First-principles data

Within DFT-r2SCAN, CdHgZn2S4 (Amm2) is found to have a theoretical min. direct gap of 1.277 eV.
ordered Ba0.5Ca0.5I0.25Br1.75 (Cm, no. 8) (on the lattice of Sr2Ca2IBr7) was studied in HSE06+D3(BJ), where its theoretical min. direct gap equals 4.679 eV.
Within sX-LDA, scheelite-type strontium molybdate is found to have a theoretical min. direct gap of 5.047 eV.
S2Se4TiZr2 (C2/m, no. 12) (+2.25% biaxial strain in the (010) plane, other dimensions held) was studied in r²SCAN+D3(BJ), where its theoretical min. direct gap equals 0.444 eV.
As2BiCd2SbSn2 (C2, no. 5) (at 2 GPa) was studied in rMS-RPBEl (remark: doubtful: the gap is so narrow that the bands may be crossed or inverted), where its theoretical min. direct gap equals 0.048 eV.
Within DFT-HSE06, ordered In0.25Al0.75Sb0.25As0.75 (Pm, no. 6) (on the lattice of InGa3SbAs3) is found to have a theoretical min. direct gap of 1.375 eV.
Within DFT-r2SCAN, ordered BaSe0.25Te0.75 (Cmmm, no. 65) is found to have a theoretical min. direct gap of 2.009 eV.
Within r²SCAN+rVV10, Ag2BaF8Ti (P2/m, no. 10) (+0.75% biaxial strain in the (100) plane) is found to have a theoretical min. direct gap of 2.243 eV.
Within DFT-HSE06, rhombohedral bismuth ferrite (R3c, no. 161) is found to have a theoretical min. direct gap of 3.567 eV and a largest atomic spin magnetic moment of 4.065 μB. Measurements on it find an ordered moment of 3.8 μB (for Fe, approximate).
BiCd2O6Y (R3, no. 146) was studied in evGW0@r²SCAN, where its theoretical min. direct gap equals 2.942 eV.
Within DFT (LDA), AlKSi (P6_3/mmc, no. 194) is found to have a theoretical min. direct gap of 0.822 eV.
Within mBEEF, ordered Ga0.5Al0.5As0.5Sb0.5 (P3m1, no. 156) (-1.2% biaxial strain in the (0001) plane) is found to have a theoretical min. direct gap of 0.831 eV.
Within DFT-HSE06, ordered Hg0.25Zn0.75Se (P-43m, no. 215) is found to have a theoretical min. direct gap of 1.572 eV.
Within DFT-HSE06, AgScSe3Sr (Cmcm, no. 63) is found to have a theoretical min. direct gap of 2.020 eV.
Within B1WC, ordered In0.25Al0.25Ga0.5Te0.25Se0.75 (Cm, no. 8) (+1.6% biaxial strain in the (100) plane, other dimensions held) is found to have a theoretical min. direct gap of 1.219 eV.
Within RS-DDH, GaNaS2 (P-3m1, no. 164) (on the lattice of NaAlS2) is found to have a theoretical min. direct gap of 3.127 eV.